DFT results

| formula | system | functional | remark | log10 of the ratio of the uptake rate on Ru(0001) to that on SiOCH at 250 °C | log10 of the ratio of the uptake rate on Ru(0001) to that on SiOCH at 350 °C |
|---|---|---|---|---|---|
| adsorbate-free Ru(0001) against model SiOCH (methylated a-SiO2, 2.8 Si-bound CH3 and 1.4 OH per square nanometre) | initial uptake of bis(ethylcyclopentadienyl)ruthenium after the inhibitor trimethylamine (100 Pa; a full layer wherever it stays), precursor at 10 Pa | transition-state theory on rev-vdW-DF2//r²SCAN+rVV10 (no better than guessing on published processes) | this method missed its lab check on sticking probabilities; first steps on ideal surfaces, not a film's selectivity; one patch of a glass that a learned potential made; the slab may have a lower form; this approach missed its lab check on selectivity; uptake on Ru(0001) is rough; uptake on SiOCH may be too high | 8.5 | 6.4 |